Simulation summary

When CaPtSi2 (Cmcm, No. 63) is calculated with DFT-r2SCAN, the reflectance (λ = 450 nm) is 43 %, the reflectance (λ = 550 nm) is 44 %, the reflectance (λ = 633 nm) is 45 % and the reflectance (λ = 650 nm) is 46 %.
When La6Zn5In (Cmmm) is calculated with DFT-r2SCAN, the single-crystal elastic constant C11 is 86.4 GPa, the single-crystal elastic constant C12 is 20.2 GPa, the single-crystal elastic constant C13 is 38.3 GPa, the single-crystal elastic constant C22 is 85.8 GPa, the single-crystal elastic constant C23 is 38.5 GPa and the single-crystal elastic constant C33 is 64.4 GPa.
When Ca2LaPt9 (R-3m) is calculated with DFT-r2SCAN, the closest Pt–Pt contact distance is 2.68 Å, the Ca–Pt nearest-neighbor distance is 3.10 Å and the La–Pt nearest-neighbor distance is 3.12 Å.
When ScPdAs (P63mc, No. 186) is calculated with DFT-r2SCAN, the mean Bader effective charge QB of Sc is 1.64 e, the mean Bader effective charge QB of Pd is -0.74 e and the mean Bader effective charge QB of As is -0.89 e.